First-principles data

Within PBEsol, cubic CdIrNiGa (F4̄3m) is found to have a density of 12.62 g/cm³, a mean distance to the nearest neighbour of 2.645 Å, a lattice constant a of 6.108 Å and a mean distance from the Cd site to its 8 nearest neighbours of 2.645 Å.